Computed values

Within r²SCAN-L, NaCrS2 [P-3m1, No. 164] is found to have a largest single-site spin moment (m_max) of 2.933 μB. When NaCrS2 (R-3m) is measured, the ordered moment is 2.48 μB (for Cr, powder neutron diffraction).

Mo2VSe6 [C2/m, No. 12] was studied in HSE, where its largest single-site spin moment (m_max) equals 1.152 μB.

CaAuSb [P63mc] (+2.4% biaxial strain in the (10-10) plane) was studied in DFT-LDA, where its density of states within about 0.2 eV of the Fermi energy equals 0.084 states/eV per atom.

Within WC, Li2CdSTe [P3m1] is found to have a volume per atom of 21.7 Å^3/atom.

Within optB86b-vdW, La2NiSb [Pnma, No. 62] (uniaxially strained by +2% along [001]) is found to have a density of states within about 0.4 eV of the Fermi energy of 0.837 states/eV per atom.

Within GW (G0W0@PBEsol), Pb2HfO4 [I4/mmm] (at 12 GPa) is found to have a calculated minimum direct band gap of 2.437 eV.

LaAu2Li2 [I4/mmm, No. 139] (biaxially strained by +1.6% in the (001) plane) was studied in TM, where its density of states within about 0.2 eV of the Fermi energy equals 0.469 states/eV per atom, its strain energy per atom equals 2.473 meV atom⁻¹ and its average in-plane stress (tensile positive) equals 1.287 GPa.

Within HISS+SOC, Ti6Ge2Pt [P-62m] is found to have a calculated bandgap of 0.00 eV.